Calculated properties

Zn₄In₄Ga₃Ge in P1; GGA-PBEsol; formation energy per atom: 0.05 eV per atom
IrCo₅Al₂ in Amm2; r²SCAN; mean density of states in a window of roughly ±0.4 eV centred on EF: 0.880 states/eV per atom; spin polarisation in the vicinity of the Fermi level: -68.92 %; largest single-site spin moment (m_max): 1.809 μB
CuRhGe in P6̄2m, Sn dopant on a Ge site (SnGe) (next to 6 Cu and 3 Rh), on 1 of 9 sublattice sites; rMS-RPBEl (remark: doubtful: it includes the strain energy of another functional's geometry); energy of substitution: 0.57 eV
CaCu2Ge in P63/mmc, (10-10) surface, 3.6 Å film; HSE (remark: doubtful); E_vac − EF: 3.13 eV